According to DFT-r2SCAN, BiAuAs2 [C2/m] has an As–As nearest-neighbor distance of 2.46 Å, an Au–As nearest-neighbor distance of 2.59 Å and a Bi–As nearest-neighbor distance of 3.00 Å.
According to DFT-r2SCAN, Sc3Y2Si4 [Pnma] has a Si–Si nearest-neighbor distance of 2.54 Å, a Sc–Si nearest-neighbor distance of 2.73 Å and an Y–Si nearest-neighbor distance of 2.94 Å.
According to r²SCAN+U, SnCoF6 [R-3] has a Sn–F nearest-neighbor distance of 1.97 Å and a Co–F nearest-neighbor distance of 2.04 Å.
According to r²SCAN+rVV10, BaS2 (barium disulfide) [Immm] has a S–S nearest-neighbor distance of 2.11 Å and a Ba–S nearest-neighbor distance of 3.20 Å.
At the DFT-r2SCAN level, RhSr [Pnma] shows a Rh–Rh nearest-neighbor distance of 2.42 Å and a Sr–Rh nearest-neighbor distance of 3.05 Å.
At the DFT-r2SCAN level, HgPbF4 [I4/mcm] shows a Hg–F nearest-neighbor distance of 2.30 Å and a Pb–F nearest-neighbor distance of 2.53 Å.
At the r²SCAN+U level, Cu3Mn(SeO3)4 [P-1] shows a Se–O nearest-neighbor distance of 1.70 Å, a Cu–O nearest-neighbor distance of 1.91 Å and a Mn–O nearest-neighbor distance of 2.04 Å.
According to r²SCAN+U+rVV10, MnTl2LiBr5 [Cmc2_1] has a Li–Br nearest-neighbor distance of 2.44 Å, a Mn–Br nearest-neighbor distance of 2.64 Å and a Tl–Br nearest-neighbor distance of 3.18 Å.
At the DFT-r2SCAN level, Cs3AsO4 (cesium arsenate) [Pnma] shows an As–O nearest-neighbor distance of 1.70 Å and a Cs–O nearest-neighbor distance of 2.90 Å.
At the DFT-r2SCAN level, Ni5RhPt6 [Immm] shows a Ni–Pt nearest-neighbor distance of 2.59 Å and a Ni–Rh nearest-neighbor distance of 2.67 Å.
At the DFT-r2SCAN level, Pt2LuSi [Pnma] shows a Pt–Si nearest-neighbor distance of 2.46 Å and a Lu–Si nearest-neighbor distance of 2.90 Å.
At the r²SCAN+rVV10 level, C12H5CrF10O2P [P-1] shows a H–C nearest-neighbor distance of 1.08 Å, a C–O nearest-neighbor distance of 1.16 Å, a C–F nearest-neighbor distance of 1.33 Å, a C–C nearest-neighbor distance of 1.40 Å, a Cr–C nearest-neighbor distance of 1.82 Å and a C–P nearest-neighbor distance of 1.83 Å.
According to DFT-r2SCAN, ordered Hf0.5Ti0.5Nb [F-43m] has a Hf–Nb nearest-neighbor distance of 2.91 Å, a Hf–Ti nearest-neighbor distance of 2.91 Å and a Ti–Nb nearest-neighbor distance of 2.91 Å.
At the r²SCAN+U level, FeP3O9 (iron(III) metaphosphate) [P-1] shows a P–O nearest-neighbor distance of 1.46 Å and a Fe–O nearest-neighbor distance of 1.92 Å.
At the r²SCAN+rVV10 level, SrRb3Cs3I8 [R-3m] shows a Sr–I nearest-neighbor distance of 3.30 Å, a Rb–I nearest-neighbor distance of 3.64 Å and a Cs–I nearest-neighbor distance of 3.80 Å.
At the r²SCAN+rVV10 level, RbIn2AcCl6 [R3] shows an Ac–Cl nearest-neighbor distance of 2.88 Å, an In–Cl nearest-neighbor distance of 2.92 Å and a Rb–Cl nearest-neighbor distance of 3.18 Å.
At the DFT-r2SCAN level, Ni2FeNb [I4/mmm] shows a Nb–Fe nearest-neighbor distance of 2.58 Å and a Ni–Ni nearest-neighbor distance of 2.58 Å.
At the r²SCAN+U level, V5Nd4Si4O22 [P-1] shows a Si–O nearest-neighbor distance of 1.59 Å, a V–O nearest-neighbor distance of 1.95 Å and a Nd–O nearest-neighbor distance of 2.40 Å.
According to DFT-r2SCAN, BiTeO3F [Pca2_1] has a Te–O nearest-neighbor distance of 1.89 Å, a Bi–O nearest-neighbor distance of 2.24 Å and a Bi–F nearest-neighbor distance of 2.33 Å.
At the DFT-r2SCAN level, Al8PdSc2 [P4/mmm] shows a Pd–Al nearest-neighbor distance of 2.52 Å, an Al–Al nearest-neighbor distance of 2.84 Å and a Sc–Al nearest-neighbor distance of 2.88 Å.
At the DFT-r2SCAN level, RuKAsO6 [P312] shows an As–O nearest-neighbor distance of 1.85 Å, a Ru–O nearest-neighbor distance of 1.90 Å and a K–O nearest-neighbor distance of 2.80 Å.
At the DFT-r2SCAN level, PdSc2O [C2/m] shows a Sc–O nearest-neighbor distance of 2.06 Å and a Sc–Pd nearest-neighbor distance of 2.71 Å.
At the r²SCAN+rVV10 level, C3H3AgN2O3S [P21/c] shows a N–H nearest-neighbor distance of 1.02 Å, a C–H nearest-neighbor distance of 1.08 Å, a C–N nearest-neighbor distance of 1.33 Å, a C–C nearest-neighbor distance of 1.39 Å, an O–S nearest-neighbor distance of 1.46 Å and an Ag–N nearest-neighbor distance of 2.11 Å.
At the DFT-r2SCAN level, Zn2AgCs2F7 [I4/mmm] shows a Zn–F nearest-neighbor distance of 1.95 Å, an Ag–F nearest-neighbor distance of 2.80 Å and a Cs–F nearest-neighbor distance of 2.94 Å.